Task: estimate the HSE06 result for Ge on Si's site next to O on N's site in beta-Si3N4 (space group P63/m) (charge 0, spin 1/2, on the N site with 3 Si at a mean 1.73 Å, about Cs symmetry, nucleus: N with 2 Si at 1.72 Å and 1 Ge at 1.86 Å, 1.86 Å from the atom with the most spin, mean of 2 alike) (remark: this charge is never the stable one).
Answer: ¹⁴N Fermi contact hyperfine constant 13.7 MHz, ¹⁴N dipolar HFCC A_dip (A∥ = A_iso + 2A_dip) 4.35 MHz, ¹⁴N quadrupole coupling constant e²qQ/h -2.46 MHz, η 0.58, Voronoi spin population of the atom 0.080 electrons and PAW-sphere s spin population of the atom 0.005 electrons

Task: estimate the r2SCAN-D4/SMD//B3LYP-D4 result for the wet-etch step in which aqueous F⁻ breaks the Si-O bond of SiH3-OSiH3 (a cluster representing HSQ) (extra explicit waters: 3, etchant: 1 M, mechanism: associative) (remark: this method missed its lab check; no saddle was found, so a constrained structure stands in for it).
Answer: Gibbs energy of activation Δ‡G for TS1 measured from the isolated reactants (formation of the Si-F bond, 25 °C) 55.7 kJ/mol and Gibbs energy of the Si–O cleavage transition state (TS2) at 25 °C measured from the reactants at infinite separation 61.4 kJ/mol

Task: estimate the rev-vdW-DF2//r2SCAN+rVV10 result for the reaction Hf(CF3COO)3* + CF3COOH(g) → Hf(CF3COO)4* + H* (on O) at a top Hf atom (originally bonded to 6 O) on clean m-HfO2(-111) (surface area of 1.31 nm² per cell) (remark: not checked against measurements; a state may be metastable).
Answer: ligand uptake energy (negative = exothermic) -0.79 eV

Q: What does LAK on r2SCAN geometries give for an O atom (bonded to 2 In and 2 Zn; 3.68 Å from the defect) at interstitial H (charge +1; as a hydroxyl; nearest metals Zn at 2.5 Å, Zn at 2.6 Å, In at 2.8 Å, Zn at 2.8 Å and Zn at 2.9 Å) in amorphous In-Ga-Zn oxide (In:Ga:Zn = 1:1:2) (remark: such values missed their lab check; a learned potential made the glass)?
A: The ¹⁷O NMR quadrupolar coupling parameter C_Q is -3.52 MHz.

Q: What does ωB97M-V/SMD//B3LYP-D4 give for Si-N bond breaking by H2O (aqueous, Si3N4 cluster model Si(NH2)F2-NH2) (pure water, 3 explicit water molecules added, via the associative pathway) (remark: this method missed its lab check)?
A: The Eel(INT3, adduct) − Eel(separated reactants) is -95.3 kJ/mol, the E_elec rel. to isolated reactants (TS4, Si-N breaking) is -52.7 kJ/mol and the electronic energy ΔE of the product complex referenced to the free reactants is -127.8 kJ/mol.

Task: estimate the PBEsol result for H at the coincidence interface of Mo(110) with N-terminated WC-type TaN(0001) (one solute atom per 1.05 nm², matched at 15:14 surface cells, rotated by 0.4°, TaN strained by 1.4% and -0.7%) (remark: the same calculation in r2SCAN missed its lab check; an idealized interface, with no sites tried inside the TaN; the fracture surfaces are metastable).
Answer: solute-induced change in the work of separation per solute atom in the Rice-Wang model, solute on the TaN side after fracture (negative = embrittling) -0.94 eV

Q: What does LDA give for In/Ta co-doped tetragonal Hf0.5Zr0.5O2 (P42/nmc) with 3.12% In and 3.12% Ta on the cation sites (cell and ions relaxed to zero stress, single Hf15Zr15InTaO64 SQS cell) (remark: the same calculation in r2SCAN+rVV10 missed its lab check)?
A: The E − E_Pca2_1 is 41.6 meV per formula unit.

Task: estimate the ωB97M-V//ωB97X-D3(BJ) result for the gas-phase reaction MoOCl4 + C6H5OH → Mo(OC6H5)(OH)Cl4 (second reactant: a molecular model of a phenolic hydroxyl; surface modeled: an oxidised carbon mask, or a resist) (remark: not checked against measurements).
Answer: heat of reaction ΔH at 298 K 39.0 kJ/mol, free enthalpy of reaction ΔrG at 100 °C and 1 bar 103.5 kJ/mol, free enthalpy of reaction ΔrG at 200 °C and 1 bar 121.7 kJ/mol, free enthalpy of reaction ΔrG at 300 °C and 1 bar 139.8 kJ/mol and free enthalpy of reaction ΔrG at 400 °C and 1 bar 157.7 kJ/mol

Task: estimate the optB88-vdW//rev-vdW-DF2 result for the reaction TiF2* + H* → TiF* + HF* on Si/Ti-terminated Ti5Si3(0001) (remark: the same calculation in rev-vdW-DF2 missed its lab check; the program warned about an electronic state).
Answer: activation energy Ea (reference: reactants adsorbed separately) 3.21 eV

Task: estimate the PBE0-D3(BJ)//ωB97X-D3(BJ) result for the bimolecular gas-phase addition step SiH4 + OsO4 → OsO3(SiH3)(OH) (remark: not checked against measurements; a species has a lower, rearranged form).
Answer: heat of reaction ΔH at 298 K 12.1 kJ/mol

Q: What does rev-vdW-DF2 give for divanadium phosphide (V2P) (space group Pnma)?
A: The minimum P-P distance is 3.255 Å, the closest P-V contact is 2.323 Å and the minimum V-V distance is 2.520 Å.

Task: estimate the r2SCAN on HSE06 geometries result for a vacancy on the arsenic sublattice neighboring hydrogen at an interstitial site (V(As)–H(i)) in gallium monoarsenide (GaAs) (charge -1, spin 1/2, about C1 symmetry, nucleus: Ga with 3 As at 2.48 to 2.50 Å and 1 H at 2.56 Å, with the most spin) (remark: this charge is never the stable one).
Answer: Voronoi spin population of the atom 0.349 electrons

Q: What does r2SCAN give for polar orthorhombic (Pca21) Hf0.5Zr0.5O2 with Ba on 3.12% of the cation sites and compensating vacancies on 1.56% of the O sites (stress-free, one quasi-random Zr16Hf15BaO63 cell, single domain, axis 1 the long one and 3 along the polarization as counted from fluorite) (remark: not checked against measurements)?
A: The 33 component of the piezoelectric stress tensor e is -1.35 C/m², the 31 component of the piezoelectric stress tensor e is -1.88 C/m², the 32 component of the piezoelectric stress tensor e is -1.80 C/m², the 15 component of the piezoelectric stress tensor e is -0.32 C/m² and the 24 component of the piezoelectric stress tensor e is 0.59 C/m².

Task: estimate the r2SCAN result for the Σ3 (112)[1-10] symmetric tilt grain boundary in diamond-cubic Ge (remark: not checked against measurements).
Answer: work of separation (W_sep) 2.02 J/m²

Q: What does LAK on r2SCAN geometries give for an O atom (bonded to 4 Zn; 3.39 Å from the defect) at interstitial H (charge -1; as a hydroxyl; nearest metals Zn at 2.4 Å, Zn at 2.4 Å, Zn at 2.6 Å, Zn at 2.6 Å and Zn at 2.7 Å) in amorphous Ga-Zn oxide (Ga:Zn = 1:5) (remark: such values missed their lab check; a learned potential made the glass; metals trap two of the electrons, and in HSE06 such forms are almost never as stable as charge +1; includes a lasting rearrangement of the glass)?
A: The ¹⁷O NMR quadrupolar coupling parameter C_Q is 4.12 MHz.

Q: What does RPBE give for tantalum(III) nitride (TaN) (space group P-6m2) (WC structure, (10-10) biaxial tension, equal in-plane strains, zero out-of-plane normal stress)?
A: The mean in-plane Cauchy stress at a biaxial strain of 12% is 49.5 GPa, the mean in-plane Cauchy stress at a biaxial strain of 14% is 51.0 GPa, the mean in-plane Cauchy stress at a biaxial strain of 15% is 51.0 GPa, the mean in-plane Cauchy stress at a biaxial strain of 16% is 50.5 GPa, the mean in-plane Cauchy stress at a biaxial strain of 17% is 49.3 GPa and the mean in-plane Cauchy stress at a biaxial strain of 18% is 37.1 GPa.

Q: What does r2SCAN-D4//ωB97X-D3(BJ) give for the formation of the Zr(NH2)⁺/NH2⁻ ion pair in electron collisions with free Zr(NH2)2 molecules (remark: not checked against measurements; a ground state's spin is unsure)?
A: The Eth (thermochemical, 0 K) is 9.62 eV.

Task: estimate the PBEsol result for charge-compensated wurtzite GaN with 2.08% of the cation sites and 2.08% of the N sites vacant (unstrained single-domain Ga47N47 supercell) (remark: not checked against measurements; the gap is narrow, which makes responses unsure).
Answer: 33 component of the piezoelectric stress tensor e 0.71 C/m², 31 component of the piezoelectric stress tensor e -0.48 C/m², 15 component of the piezoelectric stress tensor e -0.30 C/m² and piezoelectric stress constant e31,f of a clamped thin film -0.66 C/m²

Task: estimate the r2SCAN+rVV10 on r2SCAN geometries result for a-SiOₓ with x = 1.5 and one extra Ca atom (in the 0 charge state, mean over the most stable site of each cell) (remark: not checked against measurements; the glass is a bond-switching model; charge or spin leaves the guest in some cells; the glass settled further in some cells).
Answer: insertion energy relative to bulk Ca -0.42 eV and insertion energy relative to an isolated Ca atom -2.66 eV

Q: What does transition-state theory on optB88-vdW//r2SCAN+rVV10 give for the reaction O-H* + Ru(tmm)(CO)3 → O-Ru(CO)3(tmm·H)* (Ru(tmm)(CO)3 = tricarbonyl(trimethylenemethane)ruthenium) at a full inhibitor layer of butylphosphonic acid (bound by BuPO3H2 + OH* → PC4H10O3* + H2O; 3.4 per nm²), less one molecule per cell, on amorphous TiO2 surface bearing 4.1 OH groups per nm² (1.46 nm² slab cell, gas phase at 10 Pa) (remark: not checked against measurements; a higher saddle may lie on the way; a lower path may exist; from a constrained structure, not a true saddle; one patch of a glass that a learned potential made; the reference layer relaxed to a lower form; with estimated vibrations)?
A: The common logarithm of the forward reaction rate coefficient (per second, from the adsorbed state) at 250 °C is -13.6.

Task: estimate the RPBE//rev-vdW-DF2 result for the reaction Ni(iPr-dad)2* → Ni(CH3CH(CH3)NCHCNCH(CH3)CH3)(iPr-dad)* + H* on Si-terminated NiSi2(111) (iPr-dad: 1,4-diisopropyl-1,4-diazabutadiene) (remark: this method puts whole depositions too far uphill).
Answer: energy change of the surface reaction, each species adsorbed on its own -1.00 eV

Task: estimate the r2SCAN + dilute-defect thermodynamics result for Mo5Si3 (space group I4/mcm) (0.2 at.% excess Mo) (remark: this method missed its lab check on diffusion in compounds; a lower path may exist).
Answer: Q_eff for basal-plane diffusion via Mo vacancies at 300 °C, E_f + Em 6.11 eV, Q_eff for basal-plane diffusion via Si vacancies at 300 °C, E_f + Em 6.56 eV, Arrhenius activation energy of D⊥c for the Mo antisite-vacancy pair at 300 °C, including defect formation and migration 4.92 eV, Arrhenius activation energy of D⊥c for the Si antisite-vacancy pair at 300 °C, including defect formation and migration 8.74 eV and in-plane (⟂ c) effective diffusion activation energy at 300 °C, divacancy mechanism, including formation and migration terms 5.35 eV

Task: estimate the ωB97M-V/SMD//B3LYP-D4 with no outer waters result for the aqueous conversion of [In(C2HO4)(H2O)6]²⁺ (pentagonal bipyramidal, singlet, ligand bound by 1 carboxyl O, protonated at carboxyl O) to [In(C2HO4)(H2O)5]²⁺ (octahedral, singlet, ligand bound by 1 carboxyl O, protonated at carboxyl O) (balanced by liquid water; ligand, in any protonation state: oxalate) (remark: not checked against measurements).
Answer: standard Gibbs energy change (ΔG°, 25 °C) -17.6 kJ/mol

Task: estimate the r2SCAN + transition-state theory with a kT/h prefactor result for an O vacancy near the interface of SiO2 on Si0.75Ge0.25(001) strained to Si (2.0 Å into the amorphous SiO2 from interface 1, total charge 0, reaction: Si-Si + H2O → Si-OH + H-Si) (remark: one path at one site in one model; not checked against measurements).
Answer: log10(k_forward [s⁻¹]), ZPE included, at 125 °C 1.2, log10(k_forward [s⁻¹]), ZPE included, at 400 °C 6.2, log10 of the ZPE-corrected reverse rate constant in s⁻¹ at 125 °C -14.4 and log10 of the ZPE-corrected reverse rate constant in s⁻¹ at 400 °C -3.0

Task: estimate the scalar-relativistic r2SCAN result for an isolated pair of neutral Ar and Sc atoms (lowest electronic state found, the interaction energy over the bare nuclei's repulsion) (remark: not checked against measurements).
Answer: screening function φ(0.5 Å) 0.0780, screening function φ(0.6 Å) 0.0568, screening function φ(0.7 Å) 0.0423, screening function φ(0.8 Å) 0.0303, screening function φ(0.9 Å) 0.0215 and screening function φ(1 Å) 0.0160

Q: What does RPBE on r2SCAN geometries give for iron on the molybdenum sublattice at the γus configuration for (110) slip by 1/2[1-11] in molybdenum (Mo) (space group Im-3m) (remark: not checked against measurements)?
A: The ΔE_seg (site adjacent to the fault plane, nearest position, negative = segregation favored) is -0.364 eV.

Task: estimate the PBEsol (partly with r2SCAN force constants) + T-matrix and Boltzmann transport result for arsenic replacing magnesium (AsMg) in magnesium monoxide (MgO) (charge state +3, free-carrier scattering neglected, defect concentration 1 × 10²⁰ cm⁻³) (remark: the same calculation in r2SCAN missed its lab check on dopants that give free carriers; the defect's scattering is probably a little low).
Answer: mean phonon scattering rate at 2 THz due solely to defect-induced IFC changes 0.72 ns⁻¹, mean phonon scattering rate at 3 THz due solely to defect-induced IFC changes 2.9 ns⁻¹, mean phonon scattering rate at 4 THz due solely to defect-induced IFC changes 7.7 ns⁻¹, mean phonon scattering rate at 6 THz due solely to defect-induced IFC changes 91 ns⁻¹, mean phonon scattering rate at 8 THz due solely to defect-induced IFC changes 120 ns⁻¹ and mean phonon scattering rate at 12 THz due solely to defect-induced IFC changes 210 ns⁻¹

Q: What does harmonic transition-state theory on rev-vdW-DF2 give for the reaction H2* → 2 H* on Si-terminated C54-TiSi2(111) precovered with 8.8 Si per nm² (1.36 nm² cell) (remark: this method missed its lab check on clean surfaces' barriers; DFT didn't follow the whole path)?
A: The log10 of the rate constant of the forward reaction in s⁻¹ at 200 °C is 1.3, the log10 of the rate constant of the forward reaction in s⁻¹ at 300 °C is 2.8, the log10 of the rate constant of the forward reaction in s⁻¹ at 400 °C is 3.8, the log10 kb (s⁻¹ per site, unit coverages) at 300 °C is 3.0 and the log10 of the fraction of gas-phase collisions with the surface that lead to reaction at 300 °C is -8.6.

Q: What does r2SCAN+rVV10 give for Co_3 on ML 1T-SnS2 (lowest energy found, reactions with the surface allowed) (remark: this method missed its lab check; an atom lies within the surface; it reacts with the surface, and a lower structure may well be missing; its magnetic state differs between methods)?
A: The binding energy per atom relative to isolated adatoms (positive = bound) is 0.35 eV and the per-atom atomization energy of the supported cluster, to free atoms and the bare surface is 4.32 eV.

Task: estimate the r2SCAN ΔSCF on r2SCAN+rVV10 geometries result for an F atom (bonded to Hf; accepting an H bond from O; one of 3 alike) of intact adsorbed HfF4 on TiN(111) covered by 2/3 ML O + 1/3 ML OH, both on the N sites that continue the bulk lattice (adsorbed at a surface density of 1.08 × 10¹⁴ per cm²) (remark: its lab check passed, but had no case like this; an idealized termination).
Answer: fluorine 1s electron binding energy below the Fermi level after calibration against a single experimental peak 686.09 eV

Task: estimate the ωB97M-V/SMD//B3LYP-D4 with no outer waters result for the aqueous conversion of [Ce(C6H5O2)(H2O)7]²⁺ (capped square antiprismatic, doublet, ligand bound by 1 phenolic O and 1 phenolic OH, protonated at coordinated phenolic O) to [Ce(C6H5O2)(H2O)8]²⁺ (tricapped trigonal prismatic, doublet, ligand bound by 1 phenolic O, protonated at phenolic O) (balanced by liquid water; ligand, in any protonation state: catecholate) (remark: not checked against measurements).
Answer: standard Gibbs energy change (ΔG°, 25 °C) 10.9 kJ/mol

Q: What does r2SCAN give for Nb on Ga's site in InGaZnO4 (space group P2/m) (Ga and Zn ordered in rows, charge +2, atom: Zn with 4 O at 1.93 to 2.05 Å, 3.3 Å from the defect)?
A: The QTAIM atomic charge of Zn in the ground state is 1.32 e and the change in Zn Bader charge relative to the perfect crystal is -0.01 e.